First-principles data

| Compound | Symmetry | System | Functional | Remark | Result |
|---|---|---|---|---|---|
| CdMoO6Te | P-42_1m, no. 113 | N substitutional on O (NO), Wyckoff position 4e (0.28, 0.78, 0.79), at the chemical potential limit most favorable to the defect | r2SCAN+rVV10 with HSE06 band edges | further charges may be stable | energy of defect formation with the Fermi level at the gap centre 3.16 eV |
| Bi2CuKS4(1 1 0) surface | Cmc2_1, no. 36 | top layer S, then Bi, from the bulk band edges | HSE06 | - | ionisation energy 4.9 eV |
| rhombohedral LaAlO3 | R-3c | vacancy of Al next to a vacancy of O | r2SCAN | the host may rearrange around v_Al–v_O(+2); the host may rearrange around v_Al–v_O(+1) | (+2/+1) level relative to the valence band maximum 0.30 eV |
| Nb5P4Pd4(1 1 0) surface | I4/m, no. 87 | top layer half a plane of Pd, then Pd and, on the other side, top layer half a plane of Pd, then NbP | r2SCAN | - | average surface formation energy 1.59 J/m2; average isotropic surface stress (positive = tensile) 1.3 N/m |
| AsBaLi | P-6m2, no. 187 | C substitutional on As (CAs) | r2SCAN+rVV10 with HSE06 band edges | - | emission linewidth at 300 K for hole capture by the -1 charge state 0.32 eV |
| AgHg2InTe4 | I-42m, no. 121 | neutral Te monovacancy (VTe), at the Te-rich extreme | r2SCAN+rVV10 | - | energy of formation 1.7 eV |
| Ag3Cu3P2S8 | P1, no. 1 | N substitutional on S (NS), Wyckoff site 1a, x = 0.4, y = 0.5, z = 0.78 | r2SCAN with HSE06 band edges | - | (0/-1) level relative to the valence band maximum 0.13 eV; (0/-1) level's depth below the conduction band minimum 2.20 eV |
| C3N6Y2 | R-3c, no. 167 | Si substitutional on N (SiN) | r2SCAN with HSE06 band edges | further charges may be stable | unpaired electron count at charge +3 0.00; unpaired electron count at charge +1 0.00; unpaired electron count at charge 0 1; unpaired electron count at charge -1 0.00 |